First-principles data

When the reaction MoCl5 → MoCl4* + Cl* at a full inhibitor layer of butyltrihydroxysilane (bound by Si(nBu)(OH)3 → SiC4H11O3* + ½ H2; 5.6 per nm²), less one molecule per cell, on bare TiN(100) surface (in-plane cell area 1.78 nm², pressure of the gas 10 Pa) is calculated with transition-state theory on rev-vdW-DF2//r2SCAN+rVV10 (remark: not checked against measurements; a product has no bond to the surface, and might desorb; an unconfirmed saddle; the adsorbed precursor is ionized, so this holds only at about one per cell; the product can fall back, so it assumes a further step that takes 1 s; with estimated vibrations), the log10 of net reaction events per site per second at 250 °C, disregarding competing reactions is 0.9, the log10 of net reaction events per site per second at 400 °C, disregarding competing reactions is -2.6 and the log10 of net reaction events per site per second at 550 °C, disregarding competing reactions is -4.8.

We ran transition-state theory on rev-vdW-DF2//r2SCAN+rVV10 on the reaction MoO2Cl2 → MoOCl2* + O* at a full inhibitor layer of aniline (bound by aniline → C6H6N* + ½ H2; 2.6 per nm²) on pristine Mo(110) (in-plane cell area 1.54 nm², pressure of the gas 10 Pa) (remark: not checked against measurements; the adsorbed precursor is ionized, so this holds only at about one per cell; the inhibitors move aside, over an unknown barrier; the product can fall back, so it assumes a further step that takes 1 s; with estimated vibrations) and found that its log10 of net reaction events per site per second at 250 °C, disregarding competing reactions is -8.8, its log10 of net reaction events per site per second at 400 °C, disregarding competing reactions is -10.1 and its log10 of net reaction events per site per second at 550 °C, disregarding competing reactions is -10.8.

We ran transition-state theory on rev-vdW-DF2//r2SCAN+rVV10 on the reaction HfCp(NMe2)3 → C11H22HfN3* + H* (by C-H scission; HfCp(NMe2)3 = (cyclopentadienyl)tris(dimethylamido)hafnium) at a full inhibitor layer of benzenethiol (bound by PhSH → C6H5* + S* + ½ H2; 2.0 per nm²) on pristine W(110) (in-plane cell area 1.48 nm², pressure of the gas 10 Pa) (remark: not checked against measurements; a product has no bond to the surface, and might desorb; assumes that the H is carried off; with estimated vibrations) and found that its log10 of net reaction events per site per second at 150 °C, disregarding competing reactions is -3.6, its log10 of net reaction events per site per second at 250 °C, disregarding competing reactions is -4.3 and its log10 of net reaction events per site per second at 350 °C, disregarding competing reactions is -4.7.

When the reaction Ru(EtCp)2 → C14H17Ru* + H* (by C-H scission; Ru(EtCp)2 = bis(ethylcyclopentadienyl)ruthenium) at a full inhibitor layer of 1,3-dimethylimidazol-2-ylidene (bound by IMe → C5H7N2* + ½ H2; 3.8 per nm²) on pristine Ru(0001) (in-plane cell area 1.57 nm², pressure of the gas 10 Pa) is calculated with transition-state theory on r2SCAN+rVV10 (remark: not checked against measurements; a higher saddle may lie on the way; assumes that the H is carried off; with estimated vibrations), the log10 of net reaction events per site per second at 150 °C, disregarding competing reactions is -24.4, the log10 of net reaction events per site per second at 250 °C, disregarding competing reactions is -20.1 and the log10 of net reaction events per site per second at 350 °C, disregarding competing reactions is -17.1.

When the reaction N-H* + HfCp(NMe2)3 → N-Hf(C5H5)(NMe2)2* + HNMe2 (HfCp(NMe2)3 = (cyclopentadienyl)tris(dimethylamido)hafnium) at a full inhibitor layer of methanesulfonic acid (bound by MeSO3H + NH2* → CH3SO3* + NH3; 3.4 per nm²), less one molecule per cell, on amorphous Si3N4 with 4.3 NH2 and 4.3 NH per nm² (1.16 nm² cell, gas at 10 Pa) is calculated with transition-state theory on optB88-vdW//r2SCAN+rVV10 (remark: not checked against measurements; a spectator ligand has slipped on or left its metal; its edge-sharing tetrahedra may be unusually reactive; no saddle was found; one patch of a glass that a learned potential made; the products lie above the transition state; the slab has a lower form; with estimated vibrations), the log10 of net reaction events per site per second at 150 °C, disregarding competing reactions is -14.8, the log10 of net reaction events per site per second at 250 °C, disregarding competing reactions is -12.8 and the log10 of net reaction events per site per second at 350 °C, disregarding competing reactions is -11.4.

When the reaction [C2H3O2]* + HfI4 → I* + [C2H3O2]HfI3 at a full inhibitor layer of acetic acid (bound by AcOH + OH* → C2H3O2* + H2O; 3.4 per nm²), less one molecule per cell, on amorphous SiO2 surface bearing 4.1 OH groups per nm² (in-plane cell area 1.45 nm², pressure of the gas 10 Pa) is calculated with transition-state theory on ωB97M-V//r2SCAN+rVV10 (remark: not checked against measurements; one patch of a glass that a learned potential made; the slab has a lower form; with estimated vibrations), the log10 of net reaction events per site per second at 150 °C, disregarding competing reactions is -7.5, the log10 of net reaction events per site per second at 250 °C, disregarding competing reactions is -3.6 and the log10 of net reaction events per site per second at 350 °C, disregarding competing reactions is -2.1.

We ran transition-state theory on ωB97M-V//r2SCAN+rVV10 on the reaction O-H* + HfCl4 → O-HfCl3* + HCl at a full inhibitor layer of bis(dimethylamino)dimethylsilane (bound by SiMe2(NMe2)2 + H* → SiC4H12N* + C2H7N; 1.8 per nm²), less one molecule per cell, on amorphous Al2O3 with 7.2 OH per nm² (1.11 nm² cell, gas at 10 Pa) (remark: not checked against measurements; one patch of a glass that a learned potential made; the slab has a lower form; with estimated vibrations) and found that its log10 of net reaction events per site per second at 150 °C, disregarding competing reactions is 1.5, its log10 of net reaction events per site per second at 250 °C, disregarding competing reactions is 3.6 and its log10 of net reaction events per site per second at 350 °C, disregarding competing reactions is 4.0.

When the reaction [C2H3O2]* + MoCl5 → Cl* + [C2H3O2]MoCl4* at a full inhibitor layer of acetic acid (bound by AcOH + OH* → C2H3O2* + H2O; 5.6 per nm²) on Cu2O(100) slab with 5.6 bridge-bonded OH per nm² (native Cu oxide model) (in-plane cell area 1.43 nm², pressure of the gas 10 Pa) is calculated with transition-state theory on HSE06-D3(BJ)//r2SCAN+rVV10 (remark: not checked against measurements; from a constrained structure, not a true saddle; its electronic state is in doubt; the product can fall back, so it assumes a further step that takes 1 s; the top may be a constrained point on the way into the layer; with estimated vibrations), the log10 of net reaction events per site per second at 250 °C, disregarding competing reactions is -2.9, the log10 of net reaction events per site per second at 400 °C, disregarding competing reactions is -5.1 and the log10 of net reaction events per site per second at 550 °C, disregarding competing reactions is -6.6.